Simulation summary

According to r2SCAN+rVV10, a short-circuited Pt(111)/wurtzite Al0.67Sc0.33N(0001)/Pt(111) capacitor (8 cation planes thick, ordered alloy with zigzag chains of the rarer cation, fcc Pt strained to fit the film, abrupt single-domain model, with Mo in place of the metal of the electrode's first plane at its top interface, polarized away from the top interface, at the interface that the polarization points toward) (remark: not checked against measurements; an electrode reconstructed) has a distance between the film's outermost cation plane and the first electrode plane of 2.41 Å, a rumpling of the electrode's first atomic plane of 0.11 Å, an electrode Bader charge (half nearest the interface) of -5.94 e/nm², a mean Bader charge q_Bader of the film's outermost N of -2.18 e and a maximum height of the film's N atoms above its outermost cation plane of -0.51 Å. According to r2SCAN+rVV10, a short-circuited CoSi2(001)/Hf0.5Zr0.5O2(001)/CoSi2(001) capacitor with a ferroelectric Pca2_1 film and Si-terminated electrodes (8 cation planes thick, ordered alloy, fluorite-type CoSi2 strained to fit the film, abrupt single-domain model, polarization counted from cubic fluorite, with 1/2 O removed and 1/2 F added for each outermost cation at its top interface, polarized toward the top interface, at the interface that the polarization points toward) (remark: not checked against measurements; the electrode is strained by up to 5.1%) has a distance between the film's outermost cation plane and the first electrode plane of 2.34 Å, a rumpling of the electrode's first atomic plane of 0.20 Å, an electrode Bader charge (half nearest the interface) of -1.35 e/nm², a mean Bader charge q_Bader of the film's outermost F of -0.80 e, a mean Bader charge q_Bader of the film's outermost O of -1.50 e and a maximum height of the film's F atoms above its outermost cation plane of -0.21 Å. According to r2SCAN+rVV10, FE PbZr0.5Ti0.5O3 (tetragonal, P4mm, (001) orientation) between the Rh-terminated faces of two RhAl(001) electrodes shorted together (16 cation planes thick, ending in (Zr,Ti)O2 below and PbO above, ordered alloy, CsCl-type RhAl strained to fit the film, abrupt single-domain model, polarized toward the top interface, at the interface that the polarization points away from) (remark: not checked against measurements; the electrode is strained by up to 5.2%) has a distance between the film's outermost cation plane and the first electrode plane of 2.40 Å, a rumpling of the electrode's first atomic plane of 0.02 Å, an electrode Bader charge (half nearest the interface) of 2.54 e/nm², a mean Bader charge q_Bader of the film's outermost O of -1.18 e and a maximum height of the film's O atoms above its outermost cation plane of 0.36 Å. At the r2SCAN+rVV10 level, a shorted capacitor of wurtzite Al0.86Sc0.14N (0001) between V-ended VN(111) electrodes (8 cation planes thick, ordered alloy with zigzag chains of the rarer cation, rock-salt VN strained to fit the film, abrupt single-domain model, at the interface that the polarization points toward) (remark: not checked against measurements) shows a distance between the film's outermost cation plane and the first electrode plane of 2.51 Å, a rumpling of the electrode's first atomic plane of 0.60 Å, an electrode Bader charge (half nearest the interface) of -1.42 e/nm², a mean Bader charge q_Bader of the film's outermost N of -2.33 e and a maximum height of the film's N atoms above its outermost cation plane of -0.31 Å. At the r2SCAN+rVV10 level, FE PbZr0.5Ti0.5O3 (tetragonal, P4mm, (001) orientation) between the Co-terminated faces of two CoAl(001) electrodes shorted together (17 cation planes thick, ending in (Zr,Ti)O2, ordered alloy, CsCl-type CoAl strained to fit the film, abrupt single-domain model, at the interface that the polarization points toward) (remark: not checked against measurements) shows a distance between the film's outermost cation plane and the first electrode plane of 1.69 Å, a rumpling of the electrode's first atomic plane of 0.00 Å, an electrode Bader charge (half nearest the interface) of -0.38 e/nm², a mean Bader charge q_Bader of the film's outermost O of -1.25 e and a maximum height of the film's O atoms above its outermost cation plane of -0.28 Å. At the r2SCAN+rVV10 level, a shorted capacitor of wurtzite Al0.67Sc0.33N (0001) on Mo(110) and under Ru(0001) (8 cation planes thick, ordered alloy with zigzag chains of the rarer cation, bcc Mo and hcp Ru strained to fit the film, abrupt single-domain model, polarized away from the top interface, at the interface that the polarization points toward) (remark: not checked against measurements) shows a distance between the film's outermost cation plane and the first electrode plane of 2.59 Å, a rumpling of the electrode's first atomic plane of 0.46 Å, an electrode Bader charge (half nearest the interface) of -3.21 e/nm², a mean Bader charge q_Bader of the film's outermost N of -2.21 e and a maximum height of the film's N atoms above its outermost cation plane of -0.28 Å. According to r2SCAN+rVV10, a shorted capacitor of polar (Pca21) ZrO2 (001) between Ti-ended TiN(111) electrodes (8 cation planes thick, rock-salt TiN strained to fit the film, abrupt single-domain model, polarization counted from cubic fluorite, with 1/2 O removed for each outermost cation at its top interface, polarized away from the top interface, at the interface that the polarization points away from) (remark: not checked against measurements) has a distance between the film's outermost cation plane and the first electrode plane of 2.79 Å, a rumpling of the electrode's first atomic plane of 0.13 Å, an electrode Bader charge (half nearest the interface) of 2.76 e/nm², a mean Bader charge q_Bader of the film's outermost O of -1.41 e and a maximum height of the film's O atoms above its outermost cation plane of 1.73 Å. According to r2SCAN+rVV10, a shorted capacitor of wurtzite Al0.67Sc0.33N (0001) on Ti-ended TiN(111) and under W(110) (8 cation planes thick, ordered alloy with zigzag chains of the rarer cation, rock-salt TiN and bcc W strained to fit the film, abrupt single-domain model, polarized toward the top interface, at the interface that the polarization points toward) (remark: not checked against measurements; the bottom electrode is strained by up to 5.6%) has a distance between the film's outermost cation plane and the first electrode plane of 2.60 Å, a rumpling of the electrode's first atomic plane of 0.35 Å, an electrode Bader charge (half nearest the interface) of -3.88 e/nm², a mean Bader charge q_Bader of the film's outermost N of -2.21 e and a maximum height of the film's N atoms above its outermost cation plane of -0.34 Å. According to r2SCAN+rVV10, a shorted capacitor of wurtzite Al0.67Sc0.33N (0001) between Mo(110) electrodes (8 cation planes thick, ordered alloy with zigzag chains of the rarer cation, bcc Mo strained to fit the film, abrupt single-domain model, with Ta in place of the metal of the electrode's first plane at its top interface, polarized away from the top interface, at the interface that the polarization points away from) (remark: not checked against measurements) has a distance between the film's outermost cation plane and the first electrode plane of 2.62 Å, a rumpling of the electrode's first atomic plane of 0.76 Å, an electrode Bader charge (half nearest the interface) of 4.57 e/nm², a mean Bader charge q_Bader of the film's outermost N of -2.10 e and a maximum height of the film's N atoms above its outermost cation plane of 0.85 Å. According to r2SCAN+rVV10, the short-circuited Mo(110)/Pca2_1-Hf0.5Zr0.5O2(001)/Mo(110) heterostructure (8 cation planes thick, ordered alloy, bcc Mo strained to fit the film, abrupt single-domain model, polarization counted from cubic fluorite, with Nb in place of the metal of the electrode's first plane at its top interface, polarized toward the top interface, at the interface that the polarization points away from) (remark: not checked against measurements) has a distance between the film's outermost cation plane and the first electrode plane of 2.77 Å, a rumpling of the electrode's first atomic plane of 0.27 Å, an electrode Bader charge (half nearest the interface) of 2.97 e/nm², a mean Bader charge q_Bader of the film's outermost O of -1.25 e and a maximum height of the film's O atoms above its outermost cation plane of 1.47 Å. At the r2SCAN+rVV10 level, a short-circuited metal-ferroelectric-metal capacitor with (001)-oriented Pca21 Hf0.5Zr0.5O2 and RuAl(110) electrodes (8 cation planes thick, ordered alloy, CsCl-type RuAl strained to fit the film, abrupt single-domain model, polarization counted from cubic fluorite, with 1/2 O added for each outermost cation at its top interface, polarized away from the top interface, at the interface that the polarization points toward) (remark: not checked against measurements; the film reconstructed here) shows a distance between the film's outermost cation plane and the first electrode plane of 2.42 Å, a rumpling of the electrode's first atomic plane of 0.53 Å, an electrode Bader charge (half nearest the interface) of 0.25 e/nm², a mean Bader charge q_Bader of the film's outermost O of -1.37 e and a maximum height of the film's O atoms above its outermost cation plane of 0.93 Å. According to r2SCAN+rVV10, WZ Zn0.67Mg0.33O(0001) between N-terminated WN(0001) plates with no voltage across them (8 cation planes thick, ordered alloy with zigzag chains of the rarer cation, NiAs-type WN strained to fit the film, abrupt single-domain model, at the interface that the polarization points toward) (remark: not checked against measurements; an electrode reconstructed) has a distance between the film's outermost cation plane and the first electrode plane of 1.93 Å, a rumpling of the electrode's first atomic plane of 0.05 Å, an electrode Bader charge (half nearest the interface) of -4.28 e/nm², a mean Bader charge q_Bader of the film's outermost O of -1.37 e and a maximum height of the film's O atoms above its outermost cation plane of -0.62 Å.